First-principles data

Formula & Case & Method & Remark & Result \\
\hline
elementary step *CH3I → *CH3 + *I on the Si/Ti-terminated (131) facet of TiSi2 (C54 structure, a < b < c) & - & RPBE//rev-vdW-DF2 & - & activation barrier from the adsorbed reactant 0.64 eV; energy of the transition state relative to the gas-phase reactant 0.18 eV \\
loss of one H atom from adsorbed CH3C to the Ir(100) surface, leaving CH2C* and H* & - & RPBE//rev-vdW-DF2 & - & activation barrier from the adsorbed reactant 0.92 eV \\
reaction chd* → cyclo[CH2CHCHCHCHCH]* + H* on Rh(111) precovered with 1.9 acac per nm² & 1.57 nm² cell, acac: acetylacetonate, chd: 1,3-cyclohexadiene & optB88-vdW//rev-vdW-DF2 & the same calculation in rev-vdW-DF2 missed its lab check on clean surfaces' barriers & activation barrier from the adsorbed reactant 0.43 eV \\
SiH3CH3* → CH3* + SiH3* step on Si-terminated CoSi2(111) already holding 6.3 CH2CHCH2* per nm² & slab cell with a surface area of 1.12 nm² & RPBE//rev-vdW-DF2 & the surface itself rearranges; the barrier may be too high, as the path starts above the reactants' lowest state; a structure isn't fully relaxed; the layer rearranges into a higher form than its reference, and a lower one may exist; the search may have missed a lower arrangement of the layer; the barrier may be too low, as DFT didn't follow the whole path; the reactant is unbound in this method, so this means little & activation barrier from the adsorbed reactant 4.06 eV \\
Si2H6* dissociation to SiH3SiH2* and H* on the Ni/Si-terminated NiSi(111) surface at a preadsorbed CO coverage of 8.6 nm⁻² & slab cell with a surface area of 1.16 nm² & optB88-vdW//rev-vdW-DF2 & the same calculation in rev-vdW-DF2 missed its lab check on clean surfaces' barriers; the surface itself rearranges; the layer rearranges into a higher form than its reference, and a lower one may exist & activation barrier from the adsorbed reactant 1.31 eV; reverse activation barrier from the separately adsorbed products 1.18 eV; energy of the transition state relative to the gas-phase reactant 0.83 eV \\
the reaction MoI4* → MoI3* + I* on Si-terminated Mo3Si(110) precovered with 7.4 Cl per nm² & 1.35 nm² cell & RPBE//rev-vdW-DF2 & the layer rearranges into a higher form than its reference, and a lower one may exist; the reactant is unbound in this method, so this means little & activation barrier from the adsorbed reactant 0.29 eV \\
reaction Co(tmeda)Cl2* → Co(tmeda)Cl* + Cl* on Co/Si-terminated CoSi(100) precovered with 14.1 Si per nm² & 1.56 nm² cell, tmeda: tetramethylethylenediamine & r2SCAN+rVV10//rev-vdW-DF2 & the same calculation in rev-vdW-DF2 missed its lab check on clean surfaces' barriers; the surface itself rearranges; an adsorbed state may be short-lived; the energy of spin polarization is rev-vdW-DF2's; the slab's lower magnetic state isn't used & activation barrier from the adsorbed reactant 0.06 eV \\
Al(C2H5)2Br* → Al(C2H5)2* + Br* over the clean Al-terminated D023-ZrAl3(110) surface & - & RPBE//rev-vdW-DF2 & a reactant or product has no intact minimum & activation barrier from the adsorbed reactant 0.01 eV; energy of the transition state relative to the gas-phase reactant -0.52 eV \\
reaction Al(C2H5)(acac)* → Al(acac)* + C2H5* on Al/Cu-terminated θ-CuAl2(101) & acac: acetylacetonate & optB88-vdW//rev-vdW-DF2 & the same calculation in rev-vdW-DF2 missed its lab check & activation barrier from the adsorbed reactant 0.97 eV \\
the reaction MoO2Cl2* → MoO2Cl* + Cl* on Mo(321) precovered with 16.2 B per nm² & 1.11 nm² cell & r2SCAN+rVV10//rev-vdW-DF2 & the same calculation in rev-vdW-DF2 missed its lab check on clean surfaces' barriers; it may split as it lands; the barrier may be far too high, as the path may not begin at the reactant's lowest pose; the search may have missed a lower arrangement of the layer & activation barrier from the adsorbed reactant 0.76 eV \\
the reaction SiBr3N(CH3)2* → SiBr2N(CH3)2* + Br* on Mo/Si-terminated tetragonal MoSi2(110) & - & rev-vdW-DF2 & this method missed its lab check; an adsorbate has partly split; further bonds break past the saddle & activation barrier from the adsorbed reactant 0.15 eV \\
surface decomposition of CH2NCH2* to CH2NCH* + H* on the Al termination of Ni2Al3(10-11) & - & RPBE//rev-vdW-DF2 & - & activation barrier from the adsorbed reactant 0.83 eV \\
surface reaction HCN_ads → CH_ads + N_ads on RuAl(110), Al/Ru termination & - & r2SCAN+rVV10//rev-vdW-DF2 & the same calculation in rev-vdW-DF2 missed its lab check; the slab's lower magnetic state isn't used & activation barrier from the adsorbed reactant 1.48 eV; energy of the transition state relative to the gas-phase reactant -1.10 eV \\
the reaction ScBr3* → ScBr2* + Br* on Sc/Si-terminated ScSi(010) (axes c < a < b) & - & optB88-vdW//rev-vdW-DF2 & the same calculation in rev-vdW-DF2 missed its lab check & activation barrier from the adsorbed reactant 0.66 eV; energy of the transition state relative to the gas-phase reactant -3.51 eV \\
reaction Ru(C2H5)Cp(CO)2* → Ru(cyclo[CCHCHCHCH])(C2H5)(CO)2* + H* on Ru(10-15) precovered with 11.8 H per nm² & slab cell with a surface area of 1.69 nm² & optB88-vdW//rev-vdW-DF2 & the same calculation in rev-vdW-DF2 missed its lab check on clean surfaces' barriers; only an estimate, as no saddle converged & activation barrier from the adsorbed reactant 0.66 eV; energy of the transition state relative to the gas-phase reactant -1.23 eV \\
reaction CH4* → CH3* + H* on Al-terminated γ-TiAl(110) precovered with 10.2 CH3 per nm² & slab cell with a surface area of 1.37 nm² & optB88-vdW//rev-vdW-DF2 & the same calculation in rev-vdW-DF2 missed its lab check on clean surfaces' barriers; the surface itself rearranges; the layer rearranges into a lower form than its reference; the layer has a lower arrangement that the search missed; counts from the reactant's rearranged layer; may include a further rebuilding of the surface & activation barrier from the adsorbed reactant 2.34 eV \\
the reaction TaCl5* → TaCl4* + Cl* on Si-terminated TaSi2(10-12) precovered with 13.8 H per nm² & 1.53 nm² cell & r2SCAN+rVV10//rev-vdW-DF2 & the same calculation in rev-vdW-DF2 missed its lab check on clean surfaces' barriers; the surface itself rearranges & activation barrier from the adsorbed reactant 1.01 eV \\
surface reaction HCl(ads) → Cl(ads) + H(ads) on Ni(111) & - & RPBE//rev-vdW-DF2 & the path may rise further; only an estimate, as no saddle converged; the reactant is unbound in this method, so this means little; the top lies below the separated reactants or products & activation barrier from the adsorbed reactant -0.12 eV \\
reaction AlH3(N(CH3)3)* → AlH2(N(CH3)3)* + H* on Al/Sc-terminated Al3Sc(111) precovered with 5.2 I per nm² & slab cell with a surface area of 1.16 nm² & rev-vdW-DF2 & this method missed its lab check on clean surfaces' barriers; the layer rearranges into a higher form than its reference, and a lower one may exist & activation barrier from the adsorbed reactant 0.21 eV \\
the reaction AlH(dmap)* → Al(dmap)* + H* on Al-terminated NiAl(100) & dmap: 1-dimethylamino-2-propoxide & optB88-vdW//rev-vdW-DF2 & the same calculation in rev-vdW-DF2 missed its lab check & activation barrier from the adsorbed reactant 0.38 eV \\
AlH2–acac bond cleavage in AlH2(acac)*, leaving AlH2* and acac*, on Co(0001) & acac: acetylacetonate & rev-vdW-DF2 & this method missed its lab check; the path may rise further; only an estimate, as no saddle converged; a reactant or product has no intact minimum & activation barrier from the adsorbed reactant 0.63 eV; energy of the transition state relative to the gas-phase reactant -1.31 eV \\